Crystal	Symmetry	Method	Remark	Bulk over shear modulus	Longitudinal sound speed [km/s]	Transverse sound speed [km/s]	Mean sound speed [km/s]	Debye temperature [K]	Minimum lattice thermal conductivity [W/(m K)]
rhombohedral Sc<sub>4</sub>Pd<sub>2</sub>PtZn	R-3m	r2SCAN meta-GGA	metallic, and in good metals electrons carry most of the heat	3.29	4.64	2.16	2.43	276	0.73